DFT results

SrNi2Ga2 [I4/mmm], (101) surface, 11.5 Å film | N12 | WF: 3.7 eV
B19 MoRh(100) surface [Pmma], film thickness 6.6 Å | HSE03 | DOS near EF (about ±0.2 eV): 0.937 states/eV per atom
HfRhPdSn(110) surface [F-43m], film thickness 4.6 Å | r2SCAN+SOC (remark: doubtful: it includes the strain energy of another functional's geometry) | surface energy per unit area: 1.3 J/m²
TiRh2Al3 [P4/mmm] | PET-OMAD-S (machine-learned potential) | lowest optical phonon frequency at Γ (imaginary shown as negative): 111.7 cm-1